Calculated properties

Within MS2, cubic Ge1 Hf1 Ir1 Mn1 (space group F-43m) (with the lattice vectors of TiMnIrGe) is found to have a highest spin moment of any atom of 0.000 μ_B.
Within DFT (r2SCAN), triclinic Ag1 O6 V2 (space group P-1) (under 2 GPa pressure) is found to have a highest spin moment of any atom of 0.102 μ_B.